Simulation summary

r2SCAN run on Ta2N (space group P-31m), Ca on Ta's site finished: Bader charge on Ca = 1.18 e, magnetic moment on the Ca atom = 0 μ_B, relaxation volume = 5.0 Å³, shortest calcium-nitrogen distance = 2.25 Å